First-principles data

With r2SCAN+rVV10, we obtain for the etch step (*NH)SiF2(CH3) + HCl(g) → *NH2 + SiClF2(CH3)(g) (HCl breaking the last Si-N back bond) on α-cristobalite SiO₂(101) slab terminated by 4.9 single Si–OH groups per nm² of surface (1.63 nm² slab model) a length of the new N-H bond in the product of 1.01 Å.